* CaLa2AgAu5 in No. 38: HSE06 formation energy -0.69 eV per atom
* MgAu8Ga2 in C2/m: PET-OMat-S (machine-learned potential) formation energy -0.23 eV per atom
* CaScCu2Ge2 in P-3m1: LDA formation energy -0.63 eV per atom
* AuSn5P4 in I4/mmm: LDA (remark: doubtful: it includes the strain energy of another functional's geometry) formation energy -0.05 eV per atom
* SrLiBiTe3 in P21/m: PBEsol formation energy -0.88 eV per atom
* Cd3HgSeS3 in Amm2: r2SCAN formation energy -0.64 eV per atom
* La3Rh2In3 in No. 189: r²SCAN+SOC (remark: doubtful: it includes the strain energy of another functional's geometry) formation energy -0.72 eV per atom
* InAlCl6 in No. 5: MACE-MPA-0+D3(BJ) (machine-learned potential) formation energy -1.54 eV per atom